Relaxed structures from a DFT study of the aqueous oxidation of the Si-Ge bond of SiH2(GeH3)-GeH3 (a cluster model of SiGe) by HO2⁻; no further explicit waters, multistep oxidation

They can include metastable forms and fragments. Learned potentials proposed many of the starting structures.

The reactants' complex (2 Ge, 9 H, 2 O and 1 Si atoms, charge -1, singlet), relaxed in B3LYP-D4 in a continuum of water:
14
pbc="F F F"
Ge 0.43 -1.893 -0.638
Si 0.154 0.355 -1.398
Ge 0.883 1.917 0.256
O -2.753 0.114 1.289
O -1.913 -0.378 2.409
H 1.924 -2.19 -0.394
H -0.318 -2.138 0.689
H -0.099 -2.908 -1.673
H -1.267 0.604 -1.755
H 0.969 0.543 -2.63
H 0.16 1.693 1.598
H 2.4 1.756 0.495
H 0.625 3.37 -0.199
H -1.194 -0.846 1.952

The products' complex (2 Ge, 9 H, 2 O and 1 Si atoms, charge -1, singlet), relaxed in B3LYP-D4 in a continuum of water:
14
pbc="F F F"
Ge 1.942 0.459 -0.111
Si 0.099 2.005 -0.273
Ge -1.481 -1.932 0.567
O -1.201 1.362 -0.95
O -1.254 -1.221 -1.078
H 1.671 -0.736 0.838
H 3.238 1.13 0.419
H 2.322 -0.17 -1.476
H 0.65 3.19 -1.016
H -0.117 2.507 1.126
H -1.235 -0.836 1.621
H -2.922 -2.474 0.665
H -0.465 -3.081 0.701
H -1.245 -0.202 -1.034

An intermediate (2 Ge, 9 H, 2 O and 1 Si atoms, charge -1, singlet), relaxed in B3LYP-D4 in a continuum of water:
14
pbc="F F F"
Ge 0.851 -0.789 1.892
Si 0.012 0.669 -0.077
Ge -0.981 -1.28 -1.092
O -0.62 1.596 -1.525
O -0.271 3.019 -1.433
H -0.195 -1.543 2.794
H 1.63 0.042 2.982
H 1.884 -1.945 1.615
H -0.727 1.505 0.916
H 1.431 1.07 -0.327
H -1.99 -1.92 -0.105
H 0.111 -2.355 -1.325
H -1.732 -1.123 -2.441
H 0.597 3.052 -1.874

An intermediate (2 Ge, 9 H, 2 O and 1 Si atoms, charge -1, singlet), relaxed in B3LYP-D4 in a continuum of water:
14
pbc="F F F"
Ge 0.63 1.654 -0.637
Si 2.155 0.114 0.366
Ge -2.272 -1.163 -0.084
O 0.401 -1.073 1.78
O 1.422 -1.359 0.778
H 1.43 2.87 -1.157
H -0.101 1.008 -1.829
H -0.414 2.16 0.375
H 3.203 -0.334 -0.584
H 2.784 0.697 1.578
H -3.076 0.185 -0.374
H -3.571 -2.057 0.183
H -2.126 -1.576 -1.62
H -0.463 -1.125 1.225
